formula	symmetry	system	method	result
monoclinic AlGaPSb	Pm, no. 6	-	r²SCAN	lattice parameter along the a axis 7.117 Å; length of lattice vector b 4.107 Å; length of lattice vector c 10.06 Å
orthorhombic AgRh4La2As3	C222, no. 21	Cu at the Rh position (Cu_Rh) (site 2 of 3), on 1 of 12 sublattice sites	r²SCAN	lattice parameter along the a axis 5.977 Å; length of lattice vector b 6.081 Å; length of lattice vector c 10.38 Å; ⟨dNN⟩ (dopant site, 4-fold coordination) 2.474 Å; change in cell volume per atom 0.307 %
cubic PuP (plutonium phosphide)	Fm-3m, no. 225	Te at the P position (Te_P), on 1 of 16 sublattice sites	PBEsol	lattice parameter along the a axis 5.615 Å; ⟨dNN⟩ (dopant site, 6-fold coordination) 2.932 Å; change in cell volume per atom 2.289 %
Al3BNP3	Cm	S substituting for N, 16.7% S	r²SCAN	lattice parameter along the a axis 11.74 Å; length of lattice vector b 3.546 Å; length of lattice vector c 6.228 Å; d_avg (doped site to nearest atom) 2.076 Å; change in cell volume per atom 2.372 %